{"formula": "[NbOF(OH)3(H2O)]⁻(aq)", "case": "distorted octahedral singlet complex", "xc": "ωB97M-V/SMD//B3LYP-D4 with no outer waters", "IAO charge on Nb [e]": 1.84, "IAO charge on the F ligand [e]": -0.63, "mean partial charge per coordinated hydroxide in the intrinsic atomic orbital basis [e]": -0.51, "IAO atomic charge of the oxido ligand [e]": -0.77, "total IAO partial charge of the H₂O ligand [e]": 0.09, "partial charge on the most positive H atom from intrinsic atomic orbital analysis [e]": 0.423}
{"formula": "amorphous In-Ga oxide (In:Ga = 1:2)", "case": "O atom (bonded to 2 In and 2 Ga; 3.51 Å from the defect) at interstitial H (charge -1; as a hydroxyl; nearest metals Ga at 2.5 Å, In at 2.6 Å, Ga at 2.6 Å, In at 2.8 Å and Ga at 2.9 Å)", "xc": "HSE06 on r2SCAN geometries", "remark": "such values missed their lab check; a learned potential made the glass; metals trap two of the electrons, and in HSE06 such forms are almost never as stable as charge +1; includes a lasting rearrangement of the glass", "oxygen-17 quadrupolar coupling C_Q [MHz]": -3.66}
{"formula": "polar orthorhombic (Pca21) HfO2 with Sc on 12.5% of the cation sites and Nb on 12.5% of the cation sites", "case": "0 GPa, Hf24Sc4Nb4O64 quasirandom supercell, single configuration", "xc": "GGA-PBEsol", "remark": "not checked against measurements", "isotropic aggregate bulk modulus, (KV + KR)/2 [GPa]": 205, "modulus of rigidity (Hill average) [GPa]": 108}
{"formula": "solid CH8BN (SMILES [BH3-][NH2+]C)", "case": "Pnma molecular crystal, 4 f.u. per primitive cell", "xc": "r2SCAN-D4//rev-vdW-DF2", "remark": "the same calculation in rev-vdW-DF2 missed its lab check on differences between like compounds", "vibrationless sublimation energy Δ_subE at 0 K [kJ/mol]": 88.2, "molar sublimation enthalpy Δ_subH_m(298 K) [kJ/mol]": 82.7, "dispersion component (D4) of the static energy of sublimation [kJ/mol]": 18.7}